| Compound | Symmetry | Case | measured | Method | Remark | IP [eV] |
|---|---|---|---|---|---|---|
| SrTe₃O₈(100) | P4₂/m | terminated by a half-occupied layer of O over Te, from the bulk band edges | - | hybrid DFT (HSE06) | - | 7.04 |
| tetragonal dibarium magnesium disilicate(100) | - | terminated by O over Ba, from the bulk band edges | - | hybrid DFT (HSE06) | - | 7.52 |
| Ag₂MgF₈(010) | P2₁/c | terminated by F over a half-occupied layer of F, AgF, a half-occupied layer of F and Mg, from the bulk band edges | - | DFT (r2SCAN) | - | 9.51 |
| CuCd2InS4 | I-42m | (110) surface, ending in S over 2 Cd, from the bulk band edges | - | hybrid DFT (HSE06) | - | 6.05 |
| AgMgVO₄(110) | Pnma | terminated by O over O, from the bulk band edges | - | DFT (r2SCAN) | - | 7.04 |
| ZnPtF₆(01-12) | R-3 | terminated by a half-occupied layer of F over 2 F and ZnPt, from the bulk band edges | - | hybrid DFT (HSE06) | - | 10.35 |
| ordered Cd₀.₅Zn₀.₅O(010) | Pna2₁ | terminated by O over CdZn, from the bulk band edges | - | DFT (r2SCAN) | - | 5.96 |
| BaCN2 | R-3c | (10-10) surface, ending in N over Ba, from the bulk band edges | - | hybrid DFT (HSE06) | - | 4.75 |
| gallium(III) antimonide(100) | - | terminated by a half-occupied layer of Ga over Sb, from the bulk band edges | GaSb (F-43m): ionisation energy 4.8 eV (photoemission threshold) | r²SCAN+rVV10 | - | 4.43 |
| Bi₂MgS₄(001) | C2/m | terminated by S over Bi, from the bulk band edges | - | hybrid DFT (HSE06) | - | 5.71 |
| Ba4YSbO8 | Cmmm | (010) surface, ending in O over Ba2O, from the bulk band edges | - | DFT (r2SCAN) | - | 3.85 |
| Cs₃SmP₂S₈(100) | P2₁/c | terminated by Cs over S, from the bulk band edges | - | r²SCAN+rVV10 | 4f levels left out | 4.51 |
| Ag₂TeSeS₂(010) | Cc | terminated by S over Ag, from the bulk band edges | - | r²SCAN+rVV10 | - | 5.63 |
| GaRuO4 | P21/c | (10-1) surface, ending in 2 O over GaRu, from the bulk band edges | - | DFT (r2SCAN) | - | 7.33 |
| tetragonal spinel LiZnNbO4 | P4322 | (100) surface, ending in half a plane of Li over 2 O, from the bulk band edges | - | hybrid DFT (HSE06) | - | 7.29 |
| Sc₃AlO₆(10-11) | R-3 | terminated by a half-occupied layer of Sc over O and O, from the bulk band edges | - | DFT (r2SCAN) | - | 6.02 |
| NaFeZr₂F₁₁(11-1) | C2/m | terminated by FeF₂ over F, from the bulk band edges | - | r²SCAN+U | - | 5.88 |
| MnNbO₄(001) | C2/m | terminated by O over O and MnO, from the bulk band edges | - | r²SCAN+U | - | 5.93 |
| manganese selenogallate(110) | P-42m | terminated by a half-occupied layer of MnSe₂ over Se, from the bulk band edges | - | hybrid DFT (HSE06) | - | 6.59 |
| K3DyAs2S8 | C2/c | (11-1) surface, ending in half a plane of K over K and S, from the bulk band edges | - | hybrid DFT (HSE06) | 4f levels left out | 4.87 |
| Mg3Nb6O11 | P-3m1 | (0001) surface, ending in half a plane of Mg over Mg and 3 O, from the bulk band edges | - | hybrid DFT (HSE06) | - | 3.26 |
| Mg6SeS5 | C2/m | (10-1) surface, ending in Mg6SeS5 over Mg6SeS5, from the bulk band edges | - | DFT (r2SCAN) | - | 5.45 |
| α-lanthanum scandium borate(10-2) | - | terminated by a half-occupied layer of B₄O₁₂ over LaSc₃, from the bulk band edges | - | hybrid DFT (HSE06) | - | 8.46 |
| GeNTe(11-1) | C2/m | terminated by Te over Ge, from the bulk band edges | - | r²SCAN+rVV10 | - | 4.47 |
| Ca₃In₂As₄(100) | Pnnm | terminated by a half-occupied layer of Ca over In, from the bulk band edges | - | r²SCAN+rVV10 | - | 3.62 |
| Mg₂CdTeSe₂(100) | Cmc2₁ | terminated by MgSe over MgSe, from the bulk band edges | - | hybrid DFT (HSE06) | - | 6.52 |
| Al₂Te₅(20-1) | C2/m | terminated by Te over Te and Al, from the bulk band edges | - | hybrid DFT (HSE06) | - | 5.12 |
| ordered CaTe₀.₂Se₀.₈(310) | I4/m | terminated by Ca over Ca₃TeSe₄, from the bulk band edges | - | hybrid DFT (HSE06) | - | 5.14 |
| Mg2C3 | C2/m | (010) surface, ending in Mg2C3 over Mg2C3, from the bulk band edges | - | DFT (r2SCAN) | - | 4.20 |
| β-niobium(V) oxynitride(11-1) | - | terminated by O over N, from the bulk band edges | - | hybrid DFT (HSE06) | - | 7.25 |
| CuCdF₄(100) | I4/mcm | terminated by 2 F over CuCd, from the bulk band edges | - | hybrid DFT (HSE06) | - | 10.05 |
| disodium peroxide(11-20) | P-62m | terminated by Na over 2 Na and 6 O, from the bulk band edges | - | hybrid DFT (HSE06) | - | 2.92 |